{"compound": "Sr2NiO3", "space_group": "Cmcm", "method": "HSE06", "calculated bandgap [eV]": 0.67}
{"compound": "sodium arsenide", "space_group": "P63/mmc, hexagonal", "method": "HSE06", "calculated bandgap [eV]": 0.78}
{"compound": "LiCaP7", "space_group": "P213, cubic", "method": "DD-r2SCANH", "calculated bandgap [eV]": 3.84}
{"compound": "CuAlP2S6", "space_group": "P-31c, trigonal", "method": "r2SCAN+rVV10", "calculated bandgap [eV]": 1.74}